Simulation summary

Within PBEsol, Hf$_{0.5}$Zr$_{0.5}$O$_{2}$:(In,Nb) in the polar Pca2₁ phase, on 12.5% and 12.5% of cation sites respectively (stress-free, Hf$_{12}$Zr$_{12}$In$_{4}$Nb$_{4}$O$_{64}$ SQS supercell, one configuration) (remark: not checked against measurements) is found to have a calculated energy gap (counting any defect levels) of 3.06 eV. Within LDA, wz-GaN with a cation-site Yb concentration of 8.33% (stress-free, Ga$_{44}$Yb$_{4}$N$_{48}$ SQS supercell, one configuration) (remark: the same calculation in HSE06 missed its lab check; 4f levels left out) is found to have a calculated energy gap (counting any defect levels) of 2.16 eV.